Calculated properties

monoclinic Fe2CuAuP2 [P21/m] by r²SCAN+rVV10 -> formation energy -0.05 eV per atom
GaC [C2] by r²SCAN+rVV10 -> formation energy 0.04 eV per atom
Hf2VRu3 [P-3m1] by r2SCAN meta-GGA -> formation energy -0.61 eV per atom
monoclinic MnTcO4 [P2/c] by r2SCAN meta-GGA -> formation energy -1.82 eV per atom
orthorhombic Ca2RuIn [Immm] by r2SCAN meta-GGA -> formation energy -0.04 eV per atom
orthorhombic CaVO3F [Pmn21], no spin by r2SCAN meta-GGA -> formation energy -3.14 eV per atom
NaMnAs [P4/nmm] by r2SCAN meta-GGA -> formation energy -0.69 eV per atom
monoclinic CrFeB8 [P21/c] by r2SCAN meta-GGA -> formation energy -0.17 eV per atom
monoclinic Mn3ZrS5 [P2/c] by r²SCAN+rVV10 -> formation energy -1.32 eV per atom
orthorhombic CsRb5Te3 [Pnma] by DFT (PBEsol) -> formation energy -0.96 eV per atom
BiIr2O7 [Imma] by r²SCAN+rVV10 -> formation energy -0.90 eV per atom
tetragonal Ag7Sb [P4/mmm] by r²SCAN+rVV10 -> formation energy 0.03 eV per atom